First-principles data

Q: What does r2SCAN give for V_O⁰ (site 1 of 3) in monoclinic FeTeO₃F in P2₁/c (48-atom cell, from the pure elements) (remark: not the ground state)?
A: The E_form is 3.33 eV.